formula; space group; case; theory; remark; result
UIrSi3; I4mm, tetragonal; -; MACE-MPA-0 (machine-learned potential); -; volume 16.9 Å³/atom
ZrTa2MoS8; Pmm2, orthorhombic; neutral antisite Mo on the Ta sublattice (site 2 of 2), 24-atom cell; r2SCAN+rVV10; doubtful; "density of states within about 0.4 eV of the Fermi level 0.267 states/eV per atom; net spin moment of the cell 2.017 μB"
MgIr2In; Fm-3m; (110) surface, 11.1 Å film; r2SCAN-L; doubtful; density of states within about 0.2 eV of the Fermi level 0.456 states/eV per atom
CoPdAu2Sn4; C2/m; (010) surface, 8.3 Å film; WC; -; work function 4.41 eV
Mn2Fe2NiPd2; I4mm, tetragonal; -; r²SCAN; doubtful: the cell and its end members may not have kept one structure; energy of mixing from Mn2Fe2Pd3 and Mn2Fe2Ni3 in the Imm2 structure 65.22 meV/atom
Cu8LiZn5; C2/m, monoclinic; -; GGA-PBEsol; -; bulk modulus 129 GPa
BaSbAsO6; P312, trigonal; -; GGA-PBEsol; -; volume 14.6 Å³/atom
orthorhombic CuGeO3; Pmma, orthorhombic; Te on the Cu site, 1 in 8; HSE06+D3(BJ); "not the ground state; doubtful: it includes the strain energy of another functional's geometry"; substitution energy 2.89 eV
CuHg2GaTe4; I-42m, tetragonal; Pb on the Cu site, 1 in 4; MS0; doubtful: it includes the strain energy of another functional's geometry; substitution energy 1.12 eV
HfNb3O6; R-3, rhombohedral; Zr on the Hf site, 1 in 4; r²SCAN; -; "calculated widest gap near the Fermi level 1.256 eV; calculated gap between filled and empty levels 1.256 eV"
VFePt2; P4/mmm, tetragonal; neutral missing vanadium atom, 32-atom cell; SOGGA; doubtful; "density of states within about 0.4 eV of the Fermi level 0.790 states/eV per atom; spin polarisation near the Fermi level -74.52 %; net spin moment of the cell 11.71 μB; largest spin moment on one atom 2.787 μB"
YPt2Ni3; P6/mmm, hexagonal; -; GGA-PBEsol; doubtful; "spin polarisation near the Fermi level -9.71 %; largest spin moment on one atom 0.181 μB"
InBi2Se4; R-3m; sheet, 2 layers; r2SCAN+D3(BJ); -; cleavage energy 0.33 J/m2
Sc2Pd2Ge3; Cmcm, orthorhombic; (010) facet, 8.8 Å film; GGA-PBEsol; -; surface energy 1.04 J/m2
Ti3C2Si; P6_3/mmc, hexagonal; La on the Ti site (6-fold site), 5.56% La; mBEEF; -; density of states within about 0.4 eV of the Fermi level 0.312 states/eV per atom
Nb6O; C2/m, monoclinic; -; r²SCAN; -; "lattice constant a 4.896 Å; lattice constant b 9.678 Å; lattice constant c 4.885 Å"